ωB97M-V//r2SCAN+rVV10 predicts that the reaction Hf(OCH3)* + F* + CH3OH(g) → Hf(OCH3)2* + HF(g) at a top Hf atom (originally bonded to 5 F and 1 O) on am-HfO₂ with 6.7 F per nm² of surface (1.19 nm² surface cell) (remark: not checked against measurements; one patch of a glass that a learned potential made; the surface is metastable, as it has a lower form) has a reaction energy of the ligand uptake step of 0.01 eV.
CCSD(T)//PBE0-D3(BJ) predicts that the gas-phase reaction In(tBu)Cl2 → InCl2 + tBu (remark: not checked against measurements) has a BDE_298 of 228.0 kJ/mol.
transition-state theory on r2SCAN+rVV10 predicts that the etch step (*O)2SiF(OH) + HF(g) → (*O)2SiF2 + H2O(g) (HF replacing OH) on α-quartz SiO2(0001) with 9.7 geminal silanols per nm² (1.44 nm² cell) (remark: this method missed its lab check on barriers) has a log10(r/s⁻¹) for barrier crossing per vacant site from the gas at 1 Torr and 25 °C of -5.4, a log10(r/s⁻¹) for barrier crossing per vacant site from the gas at 1 Torr and 250 °C of -2.2, a log10(r/s⁻¹) for barrier crossing per vacant site from the gas at 1 Torr and 600 °C of -0.5, a base-10 logarithm of the first-order rate constant in s⁻¹ for reaction of the adsorbed reactant at 25 °C of -4.1, a base-10 logarithm of the first-order rate constant in s⁻¹ for reaction of the adsorbed reactant at 250 °C of 2.9 and a base-10 logarithm of the first-order rate constant in s⁻¹ for reaction of the adsorbed reactant at 600 °C of 6.5.
HSE06-D3(BJ)//r2SCAN+rVV10 gives the reaction PH3(g) → PH2* + H* (dissociative adsorption) at the two atoms of one dimer (bare Si and bare Si) on otherwise Cl-covered Si(001)-2×1 (2.36 nm² cell) (remark: r2SCAN+rVV10 missed its lab check on barriers) an energy barrier measured from the adsorbed state of 0.76 eV, a saddle-point energy relative to the separated reactants of -0.87 eV and a reverse reaction barrier of 1.74 eV.
transition-state theory on optB88-vdW//r2SCAN+rVV10 predicts that the reaction MoO2Cl2 → MoO2Cl* + Cl* at a full inhibitor layer of diethyl sulfide (bound by Et2S → C2H5S* + C2H5*; 2.6 per nm²) on bare Mo(110) surface (10 Pa gas pressure, 1.54 nm² cell) (remark: not checked against measurements; the inhibitors move aside, over an unknown barrier; the product can fall back, so it assumes a further step that takes 1 s; with estimated vibrations) has a lg(r_net / s⁻¹) per site, competing pathways excluded, T = 250 °C of -6.2, a lg(r_net / s⁻¹) per site, competing pathways excluded, T = 400 °C of -4.8 and a lg(r_net / s⁻¹) per site, competing pathways excluded, T = 550 °C of -4.0.
HSE06 on r2SCAN geometries gives an O atom (bonded to 3 In and 1 Zn; 3.13 Å from the defect) at an O vacancy (charge +2; the missing O was bonded to 2 In and 2 Zn; nearest metals Zn at 1.9 Å, Zn at 2.3 Å, In at 2.3 Å, In at 3.0 Å and Zn at 3.3 Å) in reduced-density amorphous InGaZnO₄ (ρ = 4.75 g cm⁻³) (remark: such values missed their lab check; a learned potential made the glass; the structure isn't a minimum in HSE06; includes a lasting rearrangement of the glass) a ¹⁷O quadrupole coupling C_Q (eQV_zz/h) of -3.71 MHz.
rev-vdW-DF2 gives subsurface N interstitial in Pt(111) (2.1 N atoms/nm², lowest-energy site within 2.15 Å below the surface) a height of N relative to the top atomic plane of the clean surface of -0.26 angstrom, a distance from the nitrogen atom to its nearest platinum neighbor of 1.92 angstrom and a N Bader charge of -0.64 e.
r2SCAN ΔSCF on r2SCAN+rVV10 geometries gives a C atom (bonded to 2 H and 2 C; one of 2 alike) of intact adsorbed (benzene)(1,3-cyclohexadiene)ruthenium on pristine Ru(0001) (adsorbate coverage of 0.99 per nm²) (remark: not checked against measurements; partly dissociated, with a bond stretched by over 18%; at best metastable, as a reacted form is lower; the hole is probably overscreened in this small cell; a charge-transfer final state, so the main line may lie higher) a core-level C 1s binding-energy shift (relative to C bonded to 2 H and 2 C in gaseous Ru(C6H6)(chd), after adding the adsorbate-free surface's work function) of 0.23 eV and a final-state (screening) part of the C 1s shift (relative to C bonded to 2 H and 2 C in gaseous Ru(C6H6)(chd), after adding the adsorbate-free surface's work function) of -1.67 eV.
HSE06 on r2SCAN+rVV10 geometries gives layered hexagonal (held flat) GaN with compensating vacancies on 4.17% of the cation sites and compensating vacancies on 4.17% of the N sites (stress-free, Ga46N46 cell) (remark: not checked against measurements) an energy difference from the wurtzite phase, E − E_wurtzite of 373.5 meV per formula unit.
transition-state theory with Eckart tunneling on PBE0-D3(BJ)//ωB97X-D3(BJ) predicts that the gas-phase metathesis of In(CH₃)₃ with SiH₃N(CH₃)₂ to form In(N(CH₃)₂)(CH₃)₂ and SiH₃CH₃ (remark: not checked against measurements) has a log10(k∞/cm³ molecule⁻¹ s⁻¹) at 100 °C of -25.3, a log10(k∞/cm³ molecule⁻¹ s⁻¹) at 200 °C of -23.5, a log10(k∞/cm³ molecule⁻¹ s⁻¹) at 300 °C of -22.2 and a log10(k∞/cm³ molecule⁻¹ s⁻¹) at 400 °C of -21.3.
r2SCAN-D4//ωB97X-D3(BJ) predicts that the gas-phase ion-pair formation e⁻ + RhCp(SMe2) → Rh(SMe2)⁺ + Cp⁻ + e⁻ (remark: not checked against measurements; a ground state's spin is unsure) has a thermochemical threshold Eth(0 K) of 7.78 eV.
r2SCAN meta-GGA gives Sc:ZrO₂, monoclinic P21/c, with Sc on 6.25% of cation sites, compensating V_O on 1.56% and uncompensated V_O on 3.12% of O sites (zero pressure, one Zr₃₀Sc₂O₆₁ SQS) (remark: not checked against measurements) a mean strain-clamped static permittivity, electronic plus ionic of 20.1, a ⟨ε∞⟩ of 5.40, a smallest principal value of εr^S (static) of 17.1, an intermediate principal value of the clamped static dielectric tensor of 20.9 and a largest principal static dielectric constant at fixed strain of 22.3.
PBE0-D3(BJ)/SMD//B3LYP-D4 gives the aqueous cleavage of the Si-O bond of Si(OSiH3)2(CH3)-OSiH3 (a cluster model of a low-k organosilicate) by water (helped by H3PO4) (3 further explicit waters, etchant at 1 mol/L, associative path) (remark: this method missed its lab check; in ωB97M-V/SMD it lies below a neighboring minimum, so is no barrier from that side) a Gibbs free energy of the first transition state (Si-O bond formation and 2 H transfers) relative to the separated reactants at 25 °C of 101.7 kJ/mol.
r2SCAN+rVV10 gives the antipolar Pbca phase of Hf₀.₅Zr₀.₅O₂ with Dy substituted on 12.5% of the cation sites and 3.12% of the O sites vacant for charge compensation (zero pressure, one Hf₁₄Zr₁₄Dy₄O₆₂ SQS) a mean Bader charge on Dy atoms of 2.20 e, a mean Bader charge on Hf atoms of 2.72 e, a mean Bader charge on Zr atoms of 2.68 e and a mean Bader charge on O atoms of -1.36 e.
ωB97X-D3(BJ) gives gaseous MeSO3H⁺ (doublet, cation of: methanesulfonic acid) an OH group Hirshfeld spin population of 0.02 and a Hirshfeld spin population on each O atom that bears no H of 0.48.
HSE06 hybrid DFT predicts that interstitial Ti in 4H-SiC (space group P63mc) (4H polytype, charge +3, spin 1/2, about Cs symmetry, nucleus: C with 4 Si at 1.91 to 2.13 Å and 1 Ti at 1.96 Å, 1.96 Å from the atom with the most spin) has an isotropic HFCC for ¹³C of -4.25 MHz, a dipolar part of the ¹³C hyperfine interaction, (A∥ − A_iso)/2 of -2.10 MHz, an atomic spin population (Voronoi partitioning) of 0.017 electrons and an atomic p spin population ρp (PAW sphere) of 0.004 electrons.
RPBE on r2SCAN geometries gives Pt in an interstitial position (Ptᵢ) in tantalum disilicide (space group P6₂22) (remark: not checked against measurements) a solution energy of Pt relative to bulk Pt of 2.53 eV.
r2SCAN+rVV10 gives the reaction PCl3 → PCl2* + Cl* (opening one of the surface's Si-Ge bonds) on Cl-terminated Si₀.₅Ge₀.₅(100)-(2×1) (one Cl per dimer atom) (1.22 nm² supercell) (remark: one random arrangement of the alloy) a dTS(P–Ge) of the bond formed in the reaction of 2.87 angstrom, a dTS(Cl–Si) of the bond formed in the reaction of 2.14 angstrom, a dTS(P–Cl) of the bond cleaved in the reaction of 2.66 angstrom, a dTS(Ge–Si) of the bond cleaved in the reaction of 3.13 angstrom, a lower bound on the saddle-point imaginary frequency of 135 1/cm and a ΔE_ZPE of the transition state with respect to the isolated reactants of 0.00 eV.
HSE06-D3(BJ)//r2SCAN+rVV10 gives the reaction Ru(dmbd)(CO)3 → Ru(dmbd)(CO)2* + CO (Ru(dmbd)(CO)3 = tricarbonyl(2,3-dimethylbutadiene)ruthenium) on AlN(0001) with 3/4 ML NH₂ and 1/4 ML NH₃ on the top-layer Al atoms (1.00 nm² supercell) (remark: r2SCAN+rVV10 missed its lab check on barriers; a lower path may exist; the polar slab has an unscreened field; the saddle may be that of another motion) a reaction barrier from the adsorbed state of 1.87 eV and an ETS − E(separated reactants) of 1.19 eV.
CCSD(T)//ωB97X-D3(BJ) predicts that the gas-phase dissociation SiMe2(iBu) → SiMe2 + iBu (remark: not checked against measurements) has a bond dissociation energy (BDE) at 0 K of 2.56 eV.
r2SCAN on r2SCAN+rVV10 geometries gives intact adsorbed thiophene on bare NiSi(010), in the setting Pnma, whose b is the shortest axis (coverage 0.89 per nm²) (remark: the thin slab distorts; the surface is metastable, as it has a lower form) an electron work function (EWF) with adsorbate of 3.99 eV.
scalar-relativistic ωB97M-V gives an isolated pair of neutral H and Pd atoms (lowest electronic state found, relative to the separate atoms) (remark: not checked against measurements) an interaction potential at an internuclear distance of 0.05 Å of 8671.2 eV, an interaction potential at an internuclear distance of 0.07 Å of 5417.9 eV, an interaction potential at an internuclear distance of 0.1 Å of 3156.1 eV, an interaction potential at an internuclear distance of 0.125 Å of 2180.8 eV, an interaction potential at an internuclear distance of 0.15 Å of 1581.4 eV and an interaction potential at an internuclear distance of 0.2 Å of 928.2 eV.
RPBE-D3(0) on r2SCAN+rVV10 geometries gives one H2 molecule on free-standing monolayer h-BN with a single B vacancy (dissociated and chemisorbed) (remark: one such state, which may not be the lowest) a total spin magnetic moment of 1 μ_B.
optB88-vdW//r2SCAN+rVV10 gives MoO2Cl2 adsorbed on a full inhibitor layer of 1-hexyne (bound by BuCCH → C6H9* + ½ H2; 5.6 per nm²), less one molecule per cell, on bare (100) face of TiN (1.78 nm² supercell) (remark: not checked against measurements; it binds more strongly between the inhibitors) a molecular ΔE_ads (negative for binding) of -0.78 eV.